Q: What does r²SCAN+rVV10 on rescaled r²SCAN geometries give for an Ar interstitial (Ar_{i}) in rhodium (Rh) (Fm-3m) (lowest-energy site, Ar coordinated by 4 Rh, relative to Ar gas) (remark: not checked against measurements; the small cell strains the interstitial, raising its energy)?
A: The solution energy (without zero-point energy) is 12.47 eV and the solution energy (with zero-point energy from r2SCAN) is 12.54 eV.

Q: What does harmonic transition-state theory on RPBE//rev-vdW-DF2 give for the step in which adsorbed CH3C(C)CHC(C)CH and adsorbed O react to give adsorbed CH3C(C)CHC(C)C and adsorbed OH on Ru(0001)?
A: The log10 of the forward rate constant in s⁻¹ (200 °C, per site at unit coverages) is -4.0, the log10 of the forward rate constant in s⁻¹ (300 °C, per site at unit coverages) is -1.0, the log10 of the forward rate constant in s⁻¹ (400 °C, per site at unit coverages) is 1.1 and the log10 of the backward rate constant in s⁻¹ (300 °C, per site at unit coverages) is 4.6.

Task: estimate the RPBE//r²SCAN+rVV10 result for the removal of one surface atom as AuBr(g) on Br-covered Au(100) at a coverage of 0.7 Br atoms/nm², starting from the clean surface (1.34 nm^2 surface supercell) (remark: not checked against measurements; an upper bound).
Answer: removal energy (at the easiest site found, with any ligands taken from the surface) 2.20 eV

Task: estimate the r²SCAN+rVV10//rev-vdW-DF2 result for SiHCl adsorbed on Mo(110) (remark: the same calculation in rev-vdW-DF2 missed its lab check).
Answer: formation energy (against SiH4(g), HCl(g) and H2(g)) -2.90 eV

Task: estimate the rev-vdW-DF2 result for interstitial Ga inside the layer of free-standing monolayer GaS (remark: such values missed their lab check).
Answer: transition level above valence band (+2/+1) -1.06 eV, transition level below conduction band (+2/+1) 3.49 eV and transition level relative to the vacuum level (+2/+1) -7.50 eV

Task: estimate the PBEsol result for Y- and Nb-codoped o-HfO2 (Pca2₁), Y at 6.25% and Nb at 6.25% of the cation sublattice ((001) film, 0% biaxial strain, Hf28Y2Nb2O64 SQS cell, single domain, axis 1 = long axis, axis 3 ∥ P (fluorite reference)) (remark: not checked against measurements).
Answer: elastic constant C44 87 GPa, elastic constant C55 88 GPa and elastic constant C66 127 GPa

Task: estimate the PBEsol on HSE06 geometries result for Cu on Zr's site in monoclinic ZrO2 (P21/c) (charge 0, spin 1/2, about C1 symmetry, nucleus: O with 3 Zr at 2.08 to 2.18 Å and 1 O at 2.38 Å, 2.38 Å from the atom with the most spin).
Answer: isotropic ¹⁷O hyperfine coupling a -23.7 MHz, axial ¹⁷O hyperfine coupling b (A∥ = a + 2b) -35.0 MHz, quadrupole coupling eQVzz/h of ¹⁷O -3.21 MHz and net spin on the atom (in its Voronoi cell) 0.224 electrons

Task: estimate the rev-vdW-DF2 result for PF2* → PF* + F* on the Si-terminated NiSi2(111) surface (remark: not checked against measurements).
Answer: reaction energy (each species adsorbed separately) -0.97 eV

Task: estimate the transition-state theory on r²SCAN+rVV10 result for chlorotrimethylsilane adsorbed on amorphous HfO2 with 6.7 OH per nm² (1.19 nm² cell) (remark: not checked against measurements; one patch of a glass that a learned potential made).
Answer: Arrhenius activation energy of molecular desorption (250 °C) 0.75 eV, log10 of the prefactor of molecular desorption in s⁻¹ (250 °C) 16.3, log10 of the rate constant of molecular desorption in s⁻¹ (150 °C) 7.4, log10 of the rate constant of molecular desorption in s⁻¹ (250 °C) 9.1, log10 of the rate constant of molecular desorption in s⁻¹ (350 °C) 10.2 and log10 of the rate constant of molecular desorption in s⁻¹ (450 °C) 11.0

Q: What does B2GP-PLYP-D3(BJ)//ωB97X-D3(BJ) give for dissociative electron capture by gaseous IrO2(OH) to give IrO(OH)⁻ and atomic oxygen (remark: not checked against measurements)?
A: The thermochemical threshold energy at 0 K is 2.95 eV.

Q: What does HSE06 give for polar HfO2 (Pca2_1, No. 29) with 12.5% La occupancy of the cation positions, the dopants grouped on adjoining sites and 3.12% of the O positions left empty to compensate (zero stress, Hf28La4O62 supercell, single domain, axis 1 ∥ long axis, axis 3 ∥ P (fluorite reference)) (remark: not checked against measurements; the polar phase is strongly distorted)?
A: The elastic constant C11 is 311 GPa, the elastic constant C22 is 384 GPa, the elastic constant C33 is 384 GPa, the elastic constant C23 is 139 GPa, the elastic constant C13 is 108 GPa and the elastic constant C12 is 129 GPa.

Task: estimate the r²SCAN-D4//PBE0-D3(BJ) result for the gas-phase reaction Mg(NEt2)2 + NH3 → Mg(NH2)(NEt2) + HNEt2 (remark: not checked against measurements; the saddle lies below the separated products; the reactants first form a complex; the barrier from the reactants' complex may be much higher).
Answer: activation enthalpy at 298 K (one step, from separated reactants) -60.1 kJ/mol

Task: estimate the LDA result for Ca-Zr co-doped wurtzite GaN with 8.33% Ca and 8.33% Zr on the cation sites ((0001) film, equibiaxial strain -2%, one SQS realization, cell contents Ga40Ca4Zr4N48) (remark: not checked against measurements).
Answer: electromechanical coupling kt² 1.7 %

Task: estimate the r²SCAN+rVV10 result for wurtzite AlN doped with 8.33% B on the cation sites ((0001) epitaxial film, biaxial strain of -2%, alloy modelled by one Al44B4N48 SQS, spatially uniform P reversal passing through hexagonal BN-like layers).
Answer: volume per cation site (at the transition state) 18.63 Å³, c/a ratio (at the transition state) 1.594 and calculated band gap (at the transition state) 4.46 eV

Task: estimate the PBE0-D3(BJ) result for the gas-phase reaction ZrCl4(PH3) → ZrCl4 + PH3.
Answer: Zr-P distance to the leaving ligand in the reactant 2.874 Å, total Wiberg-Mayer bond order to the leaving ligand 0.35, relaxed force constant of the bond that breaks 47 N/m, Bader charge on the leaving ligand in the reactant 0.09 e and electronic dissociation energy to unrelaxed fragments 75 kJ/mol

Task: estimate the r²SCAN-D4//ωB97X-D3(BJ) result for gaseous MoCpCl(CO)2 (name: dicarbonylchloro(cyclopentadienyl)molybdenum) (remark: not checked against measurements; a ground state's spin is unsure).
Answer: vertical ionization energy 7.38 eV, adiabatic ionization energy 7.16 eV, vertical electron affinity 1.90 eV and adiabatic electron affinity 2.26 eV

Q: What does r²SCAN-D4//ωB97X-D3(BJ) give for gas-phase CH3⁺ formation via e⁻ + CH3CHFCH3 → CH3CHF + CH3⁺ + 2e⁻ (parent molecule: 2-fluoropropane)?
A: The thermochemical threshold energy at 0 K is 13.66 eV.

Q: What does r2SCAN give for As-for-Si substitution at the B20 CoSi(001)//O-terminated α-quartz SiO2(0001) coincidence interface (solute occupying the most compressed Si site, one per 1.54 nm², surface cells matched 8:7, rotated by 0°, SiO2 strained 2.9% and 1.8%) (remark: not checked against measurements; an idealized interface, with no sites tried inside the SiO2; the partner has distorted; the host has moments that may be an artifact; the interface was relaxed in a higher electronic state)?
A: The segregation energy from a substitutional site in bulk CoSi (negative if bound) is -0.20 eV.

Task: estimate the r²SCAN + Landauer transport result for S_Ni at the Σ7 (321)[-111] STGB in CsCl-type NiAl (solute coverage of 3.26 nm⁻²) (remark: this method missed its lab check on pure metals' clean boundaries; the solute changed the boundary's structure; may not be converged).
Answer: specific resistance added to the clean boundary's 0.736 fΩ m², specific resistance 1.48 fΩ m², mean electron reflection probability 60.7 % and Landauer conductance per area 0.4113 ×10¹⁵ S/m²

Q: What does HSE06-D3//r²SCAN+rVV10 give for N2O adsorbed on Si(100)-(2×1), with one OH and one H on each dimer, and every OH on the same side of the row (coverage 0.85 per nm², intact) (remark: not checked against measurements; at best metastable, as a reacted form is lower in r2SCAN+rVV10)?
A: The adsorption energy (negative if bound) is -0.26 eV.

Q: What does ωB97M-V//ωB97X-D3(BJ) give for the gas-phase ion-pair formation e⁻ + RuCpH(CO)2 → RuCpH(CO)⁻ + CO⁺ + e⁻ (remark: not checked against measurements)?
A: The thermochemical threshold energy at 0 K is 15.12 eV.

Task: estimate the HSE06-D3//r²SCAN+rVV10 result for HCl adsorbed on bare Ge(100), with buckled dimers (p(2×2)) (coverage 0.78 per nm², reacted: split into Cl (on Ge) and H (on Ge), 1 Cl-H bond opened) (remark: the same calculation in r2SCAN+rVV10 missed its lab check; other products may be lower).
Answer: reactive adsorption energy from the gas (negative if exothermic) -1.91 eV

Q: What does PBEsol give for antipolar orthorhombic (Pbca) HfO2 with Zr on 25% of the cation sites, with the dopants filling adjacent cation planes in turn, normal to the polar phase's a axis (no applied stress or strain, modeled with a Hf24Zr8O64 cell)?
A: The calculated band gap (counting any defect levels) is 4.06 eV.

Task: estimate the HSE06 on r²SCAN+rVV10 geometries result for wurtzite AlN with Sc on 25% of the cation sites ((0001) film at -2% biaxial strain, one quasi-random Al36Sc12N48 cell, lowest unconstrained path found for polarization reversal in 48 formula units).
Answer: calculated band gap (at the transition state) 4.74 eV

Task: estimate the RPBE + Boltzmann transport result for CaPd5 (P6/mmm) (remark: the same calculation in r2SCAN missed its lab check).
Answer: phonon-limited resistivity at 673 K (along a) 53.5 μΩ cm, phonon-limited resistivity at 673 K (along c) 41.3 μΩ cm and phonon-limited resistivity at 673 K (averaged over directions) 48.7 μΩ cm

Task: estimate the r²SCAN with HSE06 band edges result for As incorporated on the O sublattice (As_{O}) in B-niobium pentoxide (C2/c) (site 8f (2 × Nb, mean bond length 1.94 Å)) (remark: a lower state may be missing; this method missed its lab check on levels).
Answer: zero phonon line (hole capture at charge -1) 3.03 eV, relaxation energy (hole capture at charge -1) 0.81 eV, mean phonon energy (hole capture at charge -1) 48 meV, classical barrier to nonradiative capture (hole capture at charge -1) 1.53 eV and emission width at 300 K (hole capture at charge -1) 0.54 eV

Q: What does RPBE//rev-vdW-DF2 give for Hf(NH)Cl4(ads) → Hf(NH)Cl3(ads) + Cl(ads) on HfN(100) with mixed Hf/N termination (remark: the program warned about an electronic state; the barrier may be too low, as DFT didn't follow the whole path)?
A: The activation barrier from the adsorbed reactant is 0.51 eV.

Task: estimate the r²SCAN-D4/SMD//B3LYP-D4 result for the aqueous cleavage of the Ge-Si bond of GeH2(OH)-SiH3 (a cluster model of SiGe) by HF2⁻ (3 further explicit waters, etchant at 1 mol/L, direct path with no adduct) (remark: this method missed its lab check; ωB97M-V's barriers for Ge and SiGe are far above those from measured etch rates).
Answer: Gibbs energy barrier at 25 °C (largest rise from the reactants or any minimum reached first) 138.0 kJ/mol and log10 of the Eyring rate per bond in s⁻¹ (25 °C, 1 mol/L of etchant) -11.4

Q: What does RPBE//r²SCAN+rVV10 give for the reaction O-SiH(NMe2)2* + NH2 → O-Si(NMe2)2* + NH3 (hydrogen abstraction by a radical; following O-H* + SiH(NMe2)3 → O-SiH(NMe2)2* + HNMe2; the grafted Si is bonded to one O of the surface) on α-cristobalite SiO2(101) slab with 4.9 single Si–OH groups per square nanometer of surface (slab area 1.63 nm² per cell) (remark: not checked against measurements)?
A: The reaction energy (from the separated reactants to the separated products) is -0.80 eV, the reaction energy (from the separated reactants to the adsorbed products, before desorption) is -1.03 eV and the desorption energy of the gaseous product is 0.23 eV.

Task: estimate the ωB97M-V/SMD//B3LYP-D4 result for Si–O bond cleavage in SiF3-OSi(OH)3 (a cluster model of SiO2) by OH⁻ in aqueous solution (3 additional explicit water molecules, 1 M etchant, associative mechanism) (remark: this method missed its lab check; the vibrations don't confirm a saddle).
Answer: electronic energy of the first transition state relative to the separated reactants (Si-O forms and H transfer) -96.9 kJ/mol

Q: What does PBE0-D3(BJ)/SMD//B3LYP-D4 give for Si-Si bond oxidation by Br2 in water (silicon cluster model Si(SiH3)F2-SiH3) (extra explicit H2O: 3, etchant: 1 mol/L, mechanism: one-step oxidation) (remark: this method missed its lab check)?
A: The Gibbs energy of the reactant complex relative to the separated reactants (25 °C) is 28.3 kJ/mol, the Gibbs energy of the transition state relative to the separated reactants (Si-O forms, Si-Br forms, Si-Si breaks, Br-Br breaks and H transfer, 25 °C) is 72.7 kJ/mol and the Gibbs energy of the product complex relative to the separated reactants (25 °C) is -310.2 kJ/mol.

Q: What does harmonic transition-state theory on optB88-vdW//rev-vdW-DF2 give for CHCC* dissociation into CH* and C2* on W(110) (remark: the same calculation in rev-vdW-DF2 missed its lab check on barriers)?
A: The log10 of the forward rate constant in s⁻¹ (200 °C) is 9.9, the log10 of the forward rate constant in s⁻¹ (300 °C) is 10.5, the log10 of the forward rate constant in s⁻¹ (400 °C) is 10.9 and the log10 of the backward rate constant in s⁻¹ (300 °C, per site at unit coverages) is -1.1.